| crystal | space group | case | method | remark | result |
|---|---|---|---|---|---|
| gas-phase reaction BiCl2(SH) → BiCl2 + SH | - | - | a collision-limit estimate on r²SCAN-D4//PBE0-D3(BJ) | not checked against measurements | log10 of an upper bound on the high-pressure rate constant in s⁻¹ (200 °C) -7.4; log10 of an upper bound on the high-pressure rate constant in s⁻¹ (300 °C) -3.1; log10 of an upper bound on the high-pressure rate constant in s⁻¹ (400 °C) -0.1 |
| Ta4N5 | I4/m | Cu solute, rich limits set by the pure elements or spontaneous vacancies, ignoring other compounds | PBEsol on r²SCAN geometries | not checked against measurements; this route is in doubt | equilibrium activation energy of diffusion as an interstitial, from its most stable site (Ta-rich) 5.66 eV; equilibrium activation energy of diffusion as an interstitial, from its most stable site (N-rich) 6.05 eV |
| amorphous SiO2 with a surface OH density of 4.1 nm⁻² | - | Hf atom (in C9H24HfN3; bonded to 3 N, and to O of the surface) of the adsorbed product of the step O-H* + Hf(NEtMe)4 → O-Hf(NEtMe)3* + HNEtMe, coverage 0.69 per nm² | r²SCAN ΔSCF on r²SCAN+rVV10 geometries | not checked against measurements; one small patch, and a learned potential made the glass; the surface is metastable, as it has a lower form; the product may have lower forms; less sure for a transition metal in a compound | core-level Hf 4f7/2 binding-energy shift (relative to Hf bonded to 4 N in gaseous Hf(NEtMe)4) 1.06 eV; initial-state part of the Hf 4f7/2 shift (relative to Hf bonded to 4 N in gaseous Hf(NEtMe)4) 1.42 eV; final-state (screening) part of the Hf 4f7/2 shift (relative to Hf bonded to 4 N in gaseous Hf(NEtMe)4) -0.36 eV |
| amorphous InGaZnO4 generated with a cooling rate of 270 K/ps | - | O atom (bonded to 1 In and 2 Ga; to 2 In and 2 Ga without the defect; 3.10 Å from the defect) at an O vacancy (charge 0; the missing O was bonded to 2 In and 1 Ga; nearest metals In at 1.7 Å, In at 1.8 Å, Ga at 2.4 Å, Ga at 3.5 Å and In at 3.7 Å) | LAK on r²SCAN geometries | such values missed their lab check; a learned potential made the glass; includes a lasting rearrangement of the glass | quadrupole coupling C_Q of ¹⁷O 2.78 MHz |
| Mo-doped t-HfO2 (P42/nmc) with 12.5% of cation sites substituted and 6.25% of cation sites vacant for charge compensation | - | stress-free, one quasi-random Hf26Mo4O64 cell | DFT (PBEsol) | not checked against measurements; the tetragonal cell is distorted, and is tetragonal only on average | mean optical permittivity 5.46 |
| gas-phase dissociation C2F5Cl⁻ (much stretched) → CF2ClCF2⁻ (as loosely held pieces) + F | - | parent molecule: chloropentafluoroethane | ωB97M-V//ωB97X-D3(BJ) | not checked against measurements | dissociation energy at 0 K 3.45 eV |
| MoSe2 (bottom)/H-WSTe (top) bilayer with AbA BaB stacking and S-W-Te planes in ascending order | - | sites lettered from the bottom, anions in capitals, strained to a common lattice | rev-vdW-DF2 | not checked against measurements; sensitive to the choice of valence shells | interlayer spacing between the facing atomic planes 3.100 Å |
| the first transition state in the aqueous cleavage of the Si-H bond of Si(OSiH3)(SiH3)2-H (a cluster model of silicon's native oxide) by water | - | 3 further explicit waters, in pure water, associative path; at this point: Si-O forms and 2 H transfers | ωB97M-V/SMD//B3LYP-D4 | - | Si-H Wiberg bond order (bond to the leaving group) 0.89; intrinsic atomic orbital charge on the central Si 0.70 e; intrinsic atomic orbital charge on the leaving H -0.18 e; Si-O Wiberg bond order (forming bond) 0.45 |
| gas-phase ion-pair formation e⁻ + HfCp2Br → HfCpBr⁺ + Cp⁻ + e⁻ | - | - | r²SCAN-D4//ωB97X-D3(BJ) | not checked against measurements | thermochemical threshold energy at 0 K 9.22 eV |
| 4H-silicon carbide | P6_3mc | Al(Si)-O(i) associate, 4H polytype, charge -1, Cs symmetry, local vibrational mode: the only one, an asymmetric C-O-Si stretch | DFT (r2SCAN) | - | share of the mode's kinetic energy (on the defect's O) 0.65; share of the mode's kinetic energy (on a C 1.42 Å from the defect's O) 0.26; share of the mode's kinetic energy (on a Si 1.60 Å from the defect's O) 0.06; angle of the motion from the c axis (for the defect's O) 68 degrees |
| aqueous cleavage of the Si-C bond of Si(OH)3-CH2SiH3 (a cluster model of SiC or SiCO) by two HF | - | 3 further explicit waters, etchant at 1 mol/L, its parts already together, associative path | PBE0-D3(BJ)/SMD//B3LYP-D4 | this method missed its lab check | Gibbs energy barrier at 25 °C (largest rise from the reactants or any minimum reached first) 162.8 kJ/mol; log10 of the Eyring rate per bond in s⁻¹ (25 °C, 1 mol/L of preassociated etchant) -15.7 |
| reaction AlH2(Me-amd)* → AlH2* + Me-amd* on Al-terminated RuAl(100) | - | Me-amd: N,N'-dimethylacetamidinate | rev-vdW-DF2 | this method puts whole depositions too far uphill | reaction energy (each species adsorbed separately) -0.01 eV |
| hexafluorobutadiene adsorbed on bare rutile TiO2(110) | - | coverage 0.87 per nm², intact | r²SCAN+rVV10 | the gap nearly closes, so it's sensitive to the cell and method | net Bader charge on the adsorbate 1.02 e; vacuum level shift on adsorption -0.04 eV |
| isolated neutral Al–Hf atom pair | - | lowest electronic state found, spin-unrestricted | scalar-relativistic PBE0 | unlike r2SCAN's | net number of unpaired spins (0.6 Å apart) 1 |
| 5-atom Ni nanocluster on adsorbate-free beta-Si3N4(0001) | - | unreacted with the surface | rev-vdW-DF2 | the same calculation in r2SCAN+rVV10 missed its lab check; the surface is metastable, as it has a lower form | energy of the heaped or upright form less the flat-lying form 0.60 eV |
| bare Mo(110) | - | reaction toluidine → C7H8N* + H* (by C-H scission; toluidine = p-toluidine), 1.12 nm² cell | RPBE//r²SCAN+rVV10 | r2SCAN+rVV10 missed its lab check on barriers | activation barrier (from the adsorbed state) 0.68 eV; transition-state energy (relative to the separated reactants) -0.49 eV |
| gaseous MnI(CO)5⁺ | - | doublet, cation of: pentacarbonyliodomanganese | PBE0-D3(BJ)//ωB97X-D3(BJ) | - | electronic energy of the sextet relative to the doublet 0.77 eV |
| slab of Si(001) with an otherwise unterminated 2×1 surface | - | band of the Ge-H stretch of GeH bonded to three Si (one mode per cell) at the reacting site before the step Cl* + H* → HCl(g) (at neighbouring atoms of two dimers in one row (Ge-Cl and Ge-H)), 2.4 nm² cell | DFT (PBEsol) | not checked against measurements; rough, from few k-points | infrared intensity (per cell, summed over both in-plane directions) 9.5 km/mol |
| hydrolysis of the Ge-H bond of Ge(SiH3)2F-H (SiGe cluster model) in water | - | 3 further explicit waters, in pure water, associative path | LC-ωPBE-D3(BJ)/SMD//B3LYP-D4 | this method missed its lab check | Gibbs energy of the reactant complex relative to the separated reactants (25 °C) 16.8 kJ/mol; Gibbs energy of the intermediate relative to the separated reactants (adduct, 25 °C) 15.8 kJ/mol; Gibbs energy of the second transition state relative to the separated reactants (Ge-H breaks and 4 H transfers, 25 °C) 134.5 kJ/mol; Gibbs energy of the product complex relative to the separated reactants (25 °C) 5.7 kJ/mol |
| out-diffusion of carbon at the (10-10) face of ruthenium | - | 1.4 C atoms/nm², from its most stable site up to 2.15 Å deep to that on the surface | BEEF-vdW on rescaled rev-vdW-DF2 geometries | a lower route may have been missed | overall barrier (without zero-point energy) 0.19 eV |
| p(2×2)-O/Ir(111) (0.25 ML, fcc hollow) | - | C atom (bonded to 3 H and C; one of 3 alike) of intact adsorbed AlEt3, coverage 0.98 per nm² | r²SCAN+rVV10 | at best metastable, as a reacted form is lower | shortest bond length C-H 1.09 Å; longest bond length C-H 1.15 Å; bond length C-C 1.51 Å; height above the adsorbate-free surface's top heavy atom 1.8 Å |
| the reaction RhH(PF3)4* + H* → Rh(PF3)4* + H2* on Si-terminated MnP-type RhSi(011) (axes b < a < c) | - | - | rev-vdW-DF2 | this method missed its lab check | activation barrier from the separately adsorbed reactants 0.53 eV |
| substitutional N on the O site in amorphous Ga-Zn-O (Ga:Zn = 2:1) | - | at an O site originally bonded to Ga at 1.85 Å, Ga at 2.03 Å, Zn at 2.12 Å, Zn at 2.15 Å | HISS | a learned potential made the glass; not checked against measurements, and a related check on crystals missed; a single hole may be bound too weakly; one site in one model; includes a lasting rearrangement of the glass | effective correlation energy U -0.12 eV |
| OH-terminated amorphous Al2O3 (7.2 OH nm⁻²) | - | HfCl4 adsorbed on a full inhibitor layer of acetic acid (bound by AcOH + OH* → C2H3O2* + H2O; 5.4 per nm²), less one molecule per cell,, 1.11 nm² cell, gas at 10 Pa | transition-state theory on rev-vdW-DF2//r²SCAN+rVV10 | not checked against measurements; one patch of a glass that a learned potential made; the reference layer relaxed to a lower form; the slab has a lower form; with estimated vibrations | log10 of the equilibrium fractional coverage by the intact molecule, ignoring reactions (250 °C) -0.4 |